crystal, symmetry, system, functional, result
wurtzite ZnO, P63mc, -1.2% biaxial strain in the (10-10) plane, HSE06, frequency of the lowest Γ-point optical mode (negative values denote imaginary frequencies) 97.20 cm^-1
ZrGa2, "P6/mmm, hexagonal", -, r2SCAN, frequency of the lowest Γ-point optical mode (negative values denote imaginary frequencies) 23.53 cm^-1
Cr3N, "P6322, hexagonal", "-4.5% biaxial strain in the (0001) plane, other dimensions held", r2SCAN, frequency of the lowest Γ-point optical mode (negative values denote imaginary frequencies) 154.3 cm^-1
Sn3Si7, "I-4m2, tetragonal", -, r2SCAN, frequency of the lowest Γ-point optical mode (negative values denote imaginary frequencies) 38.48 cm^-1
C2H6Zn, P21/c, at 1.5 GPa, rVV10, frequency of the lowest Γ-point optical mode (negative values denote imaginary frequencies) 64.50 cm^-1
TiSi3C4, P3m1, +2.4% uniaxial strain along [0001], r2SCAN, "frequency of the lowest Γ-point optical mode (negative values denote imaginary frequencies) 115.1 cm^-1; directionally averaged lattice thermal conductivity κL at 300 K 126.8 W/m·K; κph(300 K) perpendicular to the c axis 167.0 W/m·K; κL,c(300 K) 46.33 W/m·K; mean phonon thermal conductivity κph at 300 K, excluding phonon-isotope scattering 142.4 W/m·K"
HfIn2Tl, I-4m2, -, optB88-vdW, frequency of the lowest Γ-point optical mode (negative values denote imaginary frequencies) 41.10 cm^-1
BiSCl, P3m1, -, r2SCAN+D3(BJ), frequency of the lowest Γ-point optical mode (negative values denote imaginary frequencies) 97.87 cm^-1